Calculations on CuPt-ordered InAlP$_2$ with PET-OMat-S (machine-learned potential) yield a heat of formation of -0.40 eV per atom. Calculations on MoRu$_2$ (#227) with DFT-PBE yield a heat of formation of 0.31 eV per atom. Calculations on Al8Se7S (Pm) with PET-OMAD-S+D3(BJ) (machine-learned potential) yield a heat of formation of -0.63 eV per atom. Calculations on InGaSe$_2$Te (#160) with DFT (LDA) (remark: doubtful: it includes the strain energy of another functional's geometry) yield a heat of formation of -0.36 eV per atom. With DFT-PBE, we obtain for MnFe$_3$Ni$_{12}$ (#123) (remark: doubtful: it includes the strain energy of another functional's geometry) a heat of formation of -0.08 eV per atom. Calculations on Mn2AlTaO6 (Fm-3m) with DFT-PBEsol (remark: not the ground state) yield a heat of formation of -2.03 eV per atom. Calculations on YSc$_3$AlN$_5$ (#160) with DFT-r2SCAN yield a heat of formation of -1.89 eV per atom. With revPBE, we obtain for half-Heusler TiNiSi a heat of formation of -0.75 eV per atom. Calculations on Ba$_3$Ti$_2$SnO$_9$ (#65) with MACE-MPA-0 (machine-learned potential) yield a heat of formation of -2.92 eV per atom. With MACE-MPA-0 (machine-learned potential), we obtain for CTiO$_4$ (#65) a heat of formation of -1.11 eV per atom. With PET-OMat-S+D3(BJ) (machine-learned potential), we obtain for MgCd2Zn3Se6 (P31m) a heat of formation of -0.69 eV per atom. With r2SCAN+rVV10, we obtain for CdInGaTe$_4$ (#16) (remark: doubtful: it includes the strain energy of another functional's geometry) a heat of formation of -0.44 eV per atom. Calculations on Cd$_3$S$_2$Te (#164) with PET-MAD-S 1.6 (machine-learned potential) yield a heat of formation of -0.60 eV per atom. Calculations on NbSiC$_2$ (#156) with PW91 (remark: doubtful: it includes the strain energy of another functional's geometry) yield a heat of formation of 0.00 eV per atom. Calculations on AuCrSe$_2$ (#164) with PET-OMat-S (machine-learned potential) yield a heat of formation of -0.16 eV per atom. With DFT-PBE, we obtain for Mo3Sn (P63/mmc) (remark: doubtful: it includes the strain energy of another functional's geometry) a heat of formation of 0.17 eV per atom. Calculations on YTaBr$_7$Cl (#1) with optB88-vdW yield a heat of formation of -1.76 eV per atom. Calculations on WHfSe$_4$ (#156) with rev-vdW-DF2 yield a heat of formation of -0.75 eV per atom. With DFT-PBEsol, we obtain for InScAl$_4$N$_6$ (#8) a heat of formation of -1.25 eV per atom. Calculations on Mg2Zn2SiGeO8 (Imm2) with MACE-MPA-0 (machine-learned potential) yield a heat of formation of -2.27 eV per atom. As measured, AgBiSe2 (P-3m1) has a formation enthalpy of -94.1 kJ/mol (298 K, EMF). Calculations on β-AgBiSe$_2$ with DFT-PBEsol yield a heat of formation of -0.25 eV per atom. Calculations on WNbS4 (P-6m2) with rVV10 yield a heat of formation of -1.02 eV per atom. Calculations on Ge$_2$SbGaTe$_5$ (#156) with DFT (LDA) yield a heat of formation of -0.12 eV per atom. Calculations on ZrSi5N8 (I-4) with PET-MAD-S 1.6 (machine-learned potential) yield a heat of formation of -1.16 eV per atom.